DFT results

compound	space group	functional	remark	highest optical phonon frequency at Γ [cm-1]
In3PAs2	I-4m2, No. 119	GGA-PBE	without LO-TO splitting	284
C15 ZrMo2	-	PET-OMat-S (machine-learned potential)	without LO-TO splitting	322